DFT results

[HSE06+BSE] hexagonal gallium iron oxide (P63/mmc, no. 194): binding energy of the lowest direct exciton = 0.444 eV, energy of the lowest bright exciton = 3.252 eV, reflectance at 589 nm = 15.18 %, refractive index at 589 nm = 2.276
[GGA-PBEsol] tetragonal TiNiZn5 (P4/mmm, no. 123), +0.8% biaxial strain in the (001) plane: computed band gap = 0.00 eV
[GGA-PBEsol] tetragonal CuAg4Zn4 (I4/mmm, no. 139): bulk modulus = 118 GPa
[r²SCAN] La2LuScGa4 (P4/mmm): formation energy = -0.64 eV per atom
[rVV10] monoclinic SnZrSe2Te2 (C2/m, no. 12): mean distance from the Sn site to its 6 nearest neighbours = 2.992 Å
[GGA-PBEsol] Ag3Rh3Ir6Al4 (Cm) (remark: without LO-TO splitting): highest zone-center phonon = 359 cm⁻¹
[MACE-MPA-0 (machine-learned potential)] orthorhombic Ni2PtAl3 (Cmmm, no. 65): formation energy = -0.74 eV per atom
[HSE03] YGe2TaO8 (I-4m2), +1.5% uniaxial strain along [001]: computed smallest direct gap = 5.008 eV
[r²SCAN] monoclinic Ni3In2Te2 (C2/m, no. 12): shortest distance from In to its first shell of neighbours = 2.662 Å, longest distance from In to its first shell of neighbours = 2.683 Å
[B3LYP] monoclinic As4Te5 (P21/m, no. 11), at 0.5 GPa: computed smallest direct gap = 1.849 eV
[r²SCAN] orthorhombic MoCo5 (Cmmm, no. 65), on the lattice of FeCo5: mean distance to the nearest neighbour = 2.440 Å, mean distance from the Mo site to its 12 nearest neighbours = 2.523 Å
[PET-OMat-S (machine-learned potential)] orthorhombic KCO2H (Cmcm, no. 63), +2% biaxial strain in the (100) plane, other dimensions held: energy relative to the unstrained cell = 1.364 meV/atom, mean in-plane stress, positive in tension = 0.711 GPa
[r²SCAN] Cd3ZnS3Te (P3m1), +2% uniaxial strain along [11-20]: lattice constant a = 4.171 Å, lattice constant c = 13.77 Å, density = 4.941 g/cm³, mean distance to the nearest neighbour = 2.507 Å, shortest distance from Te to its first shell of neighbours = 2.751 Å, longest distance from Te to its first shell of neighbours = 2.819 Å
[HSE06+D3] BiSbSe3 (C2/m): lattice constant a = 14.75 Å, lattice constant b = 3.977 Å, lattice constant c = 9.875 Å, density = 6.534 g/cm³, mean distance to the nearest neighbour = 2.649 Å, β of the conventional cell = 94.97 °
[HSE] tetragonal TiNi2Zn3 (P4/mmm, no. 123): computed band gap = 0.00 eV
[r²SCAN] Hg7O3Cl2 (Pbcm), +2% biaxial strain in the (001) plane, other dimensions held: computed band gap = 1.24 eV